| crystal | case | functional | density of states within about 0.4 eV of the Fermi level [states/eV per atom] | spin polarisation near the Fermi level [%] | net spin moment of the cell [μB] | largest spin moment on one atom [μB] |
|---|---|---|---|---|---|---|
| L12 Ni3Pt | rhenium-for-platinum substitution (RePt), 1 out of 8 | r2SCAN+rVV10 | 1.192 | -54.07 | 19.76 | 0.852 |